DFT results

According to HSE06 with spin-orbit coupling where it matters, averaged at 300 K, over all directions, Cu2CdGeTe2S2 in C2, no. 5 has a ⟨mh*⟩ (HSE06) of 0.45 m₀.